Calculated properties

With transition-state theory on optB88-vdW//r²SCAN+rVV10 (no better than guessing on published processes), we obtain for the initial uptake of bis(cyclopentadienyl)ruthenium after the inhibitor trimethoxy(propyl)silane (100 Pa; a layer with a one-molecule gap in each cell wherever it stays) on bare ruthenium(0001) versus amorphous SiO2, OH coverage 4.1 nm⁻² (precursor partial pressure 10 Pa) (remark: r2SCAN+rVV10 missed its lab check on sticking probabilities; first steps on ideal surfaces, not a film's selectivity; one patch of a glass that a learned potential made; the limits are for a further step that takes 1 s or no time; the slab has a lower form; this approach missed its lab check on selectivity; uptake on Ru(0001) is rough) a lower bound on the base-10 logarithm of the uptake rate on Ru(0001) relative to SiO2 at 150 °C of 13.0 and an upper estimate of log10 of the uptake rate on Ru(0001) relative to SiO2 at 150 °C of 14.4.